Calculated properties

Formula & Symmetry & System & Theory & Remark & Substitution energy [eV] \\
\hline
Mg4Sc5Au & P4/mmm & Ag substituting for Mg (8-fold site), 1 in 16 & HSE06 hybrid DFT & doubtful: it includes the strain energy of another functional's geometry & -0.36 \\
ScRh2PtB & P2/m & Zn substituting for Pt, 1 in 6 & HSE06 hybrid DFT & doubtful: it includes the strain energy of another functional's geometry & 1.94 \\
BaMgPdAl & R3m, No. 160 & substitutional Ga on the Al site (GaAl), substitution level 1/8 & PET-OMAD-S (machine-learned potential) & - & -0.26 \\
CoAl$_2$ & P4/mmm, No. 123 & substitutional Zn on the Al site (ZnAl), substitution level 1/16 & HSE06 hybrid DFT & - & 0.51 \\
AlAs & - & substitutional Ni on the Al site (NiAl), substitution level 1/16 & GGA-PBEsol & doubtful & 2.30 \\
AgIn3As2S2 & P-4m2 & Se substituting for As, 1 in 8 & r2SCAN+rVV10 & - & 0.08 \\
NbPt$_2$ & Immm, No. 71 & substitutional Ga on the Pt site (GaPt), substitution level 1/18 & PET-OMat-S (machine-learned potential) & - & 0.42 \\
Sr$_2$WAgO$_6$ & C2/m, No. 12 & substitutional La on the Sr site (LaSr), substitution level 1/6 & r2SCAN-L & doubtful: it includes the strain energy of another functional's geometry & -2.79 \\
Nb$_5$Bi & C2/m, No. 12 & substitutional Sb on the Bi site (SbBi), substitution level 1/4 & r2SCAN+SOC & doubtful: it includes the strain energy of another functional's geometry & -1.25 \\
rock-salt SnSe & - & substitutional As on the Se site (AsSe), substitution level 1/16 & HSE06 hybrid DFT & doubtful: it includes the strain energy of another functional's geometry & 1.01 \\
CuPt-ordered In2PAs & R3m & Ga substituting for In (next to 3 As and 1 P), 1 in 14 & PBEsol+D3 & doubtful: it includes the strain energy of another functional's geometry & -0.28 \\
Zr2RuPt3Si4 & P-4m2 & Ta substituting for Zr, 1 in 8 & GGA-PBEsol & - & 1.86 \\
MgCdSe2 & P-4m2 & As substituting for Se, 1 in 16 & MACE-MPA-0 (machine-learned potential) & - & 1.61 \\
chalcopyrite CuInS$_2$ & I$\bar{4}$2d, No. 122 & substitutional Cr on the In site (CrIn), substitution level 1/8 & r2SCAN+rVV10 & doubtful: it includes the strain energy of another functional's geometry & 0.34 \\
Rb2LiAsO4 & P21 & Sr substituting for Rb (7-fold site), 1 in 8 & GGA-PBEsol & doubtful: it relaxed to a cell whose proportions differ from the given one's by over 8% & -0.20 \\
Pd$_2$CuAl$_4$ & P4/mmm, No. 123 & substitutional Sn on the Al site (SnAl), substitution level 1/16 & DFT-LDA & doubtful: it includes the strain energy of another functional's geometry & 0.88 \\
Hf$_8$Si & I4/mmm, No. 139 & substitutional Zr on the Hf site (ZrHf) (next to 10 Hf and 2 Si), substitution level 1/24 & r2SCAN meta-GGA & - & -0.06 \\
diamond (C) & - & substitutional P atom (PC), substitution level 1/32 & PBEsol+D3(BJ) & - & 5.91 \\
PdPt$_2$Sb$_2$ & R$\bar{3}$m, No. 166 & substitutional In on the Sb site (InSb), substitution level 1/14 & PET-OMAD-S (machine-learned potential) & - & 0.25 \\
ordered W$_{0.2}$Mo$_{0.8}$S$_{0.8}$Se$_{1.2}$ & - & substitutional Te on the Se site (TeSe) (site 1 of 6) in a sheet, substitution level 1/12 & GGA-PBEsol & - & 0.75 \\
BaCaPtAl & R3m, No. 160 & substitutional K on the Ba site (KBa), substitution level 1/7 & r2SCAN meta-GGA & - & 0.60 \\
Ti$_4$Cu$_2$O & Fd$\bar{3}$m, No. 227 & substitutional Ge on the Cu site (GeCu), substitution level 1/8 & HSE06 hybrid DFT & doubtful: it includes the strain energy of another functional's geometry & -0.91 \\
Ga$_6$NP$_2$As$_3$ & Pm, No. 6 & substitutional S on the N site (SN), substitution level 1/4 & DFT-LDA & doubtful: it includes the strain energy of another functional's geometry & -1.60 \\
K$_6$InTe$_4$Cl & P6$_3$mc, No. 186 & substitutional Sb on the Te site (SbTe) (4-fold site), substitution level 1/8 & HSE06 hybrid DFT & doubtful: it includes the strain energy of another functional's geometry & 2.40 \\
Ta3Sn & Pm-3n & Bi substituting for Ta, 1 in 24 & r2SCAN meta-GGA & - & 1.93 \\
TaB & Cmcm, No. 63 & substitutional Ti on the Ta site (TiTa), substitution level 1/14 & GGA-PBEsol & - & -0.38 \\
Cu$_2$ZnGeTe$_4$ & I$\bar{4}$2m, No. 121 & substitutional Rh on the Ge site (RhGe), substitution level 1/5 & GGA-PBEsol & doubtful & 0.86 \\
double perovskite Ca$_2$AlTaO$_6$ & - & substitutional S on the O site (SO) (site 1 of 3), substitution level 1/24 & HSE06 hybrid DFT & - & 4.80 \\
ZnBF$_5$ & C2/c, No. 15 & substitutional Ga on the Zn site (GaZn), substitution level 1/4 & HSE06 hybrid DFT & - & 1.85 \\
Sc$_3$Ru$_2$Ni & P4/mmm, No. 123 & substitutional Fe on the Ni site (FeNi), substitution level 1/4 & WC & doubtful: it includes the strain energy of another functional's geometry & 1.38 \\
LaY$_2$Ir$_7$Cu$_2$ & C2/m, No. 12 & substitutional Sc on the Y site (ScY), substitution level 1/6 & r2SCAN meta-GGA & - & 0.22 \\
Sr2Ni3AuSb4 & C222 & Si substituting for Sb (site 1 of 3), 1 in 12 & optB88-vdW & doubtful: it includes the strain energy of another functional's geometry & -0.03 \\